{"formula": "ReTlO4", "sg": "No. 36", "xc": "HSE06, on the structure from r²SCAN, of the electrons alone, at long wavelengths", "n (HSE06)": 1.790, "birefringence at the HSE06 level": 0.021}